Computed values

Sc3S2 (R-3m) was studied in DFT-HSE06, where its mean density of states in a window of roughly ±0.2 eV centred on EF equals 0.567 states/eV per atom, its Hill shear modulus equals 56.52 GPa, its VRH-averaged elastic modulus E equals 140.5 GPa, its single-crystal elastic constant C11 equals 169.9 GPa, its single-crystal elastic constant C12 equals 34.12 GPa and its single-crystal elastic constant C13 equals 63.73 GPa. orthorhombic Sr2YScPt4Zn2 (C222, no. 21) was studied in DFT-HSE06, where its mean density of states in a window of roughly ±0.2 eV centred on EF equals 0.377 states/eV per atom. tetragonal Pd4GeSi (P4/mmm, no. 123) was studied in DFT-r2SCAN, where its mean density of states in a window of roughly ±0.2 eV centred on EF equals 0.318 states/eV per atom, its isotropically averaged Drude plasma energy equals 6.837 eV, its intraband plasma frequency ωp (E ∥ ab) equals 5.766 eV, its Drude plasma energy ħω_p along the c axis equals 8.588 eV, its orientationally averaged ρλ figure of merit equals 10.97 10⁻¹⁶ Ω m² and its ρλ figure of merit for basal-plane transport equals 15.62 10⁻¹⁶ Ω m². Within WC, orthorhombic MnPd2PtO6 (Cmmm, no. 65) ((001) plane strained biaxially by +1.5%, remaining dimensions unchanged) is found to have a mean density of states in a window of roughly ±0.2 eV centred on EF of 0.413 states/eV per atom, a spin polarization near EF of -26.24 % and a largest on-site spin moment of 4.124 μB. Within DFT-PBEsol, tetragonal CoNiTe2O2 (P4mm, no. 99) ((001) biaxial strain, ε = -1.2%) is found to have a mean density of states in a window of roughly ±0.2 eV centred on EF of 0.651 states/eV per atom, a spin polarization near EF of 6.94 %, a largest on-site spin moment of 0.493 μB and an average in-plane stress (σxx + σyy)/2 (tensile > 0) of -2.503 GPa. Within rVV10, trigonal VMo2S3Se3 (P3m1, no. 156) (remark: doubtful) is found to have a mean density of states in a window of roughly ±0.2 eV centred on EF of 0.492 states/eV per atom and a largest on-site spin moment of 0.608 μB. TiZr4Zn3 (P4/mmm) was studied in DFT-HSE06, where its mean density of states in a window of roughly ±0.2 eV centred on EF equals 0.596 states/eV per atom. B2 PdIn was studied in HSEsol, where its mean density of states in a window of roughly ±0.2 eV centred on EF equals 0.256 states/eV per atom and its ⟨vF⟩ equals 13.21 10⁵ m/s.